Crystal  Space group  Case  Method  Remark  Result
ordered Sc$_{0.125}$Al$_{0.875}$N  Cm  interstitial arsenic (As$_\text{i}$), ordered alloy  DD-RSH-CAM  the guest may have taken a host atom's site  nearest-neighbour As–Al distance, charge state -3 2.26 Å
rhombohedral AlF$_{3}$  -  arsenic substituting for fluorine (As$_\text{F}$)  DD-RSH-CAM  -  nearest-neighbour As–Al distance, charge state 0 2.37 Å; Δr(As) from the lattice site, q = 0 1.15 Å; nearest-neighbour As–Al distance, charge state -1 2.28 Å; Δr(As) from the lattice site, q = -1 1.06 Å; nearest-neighbour As–Al distance, charge state -2 2.25 Å; Δr(As) from the lattice site, q = -2 1.14 Å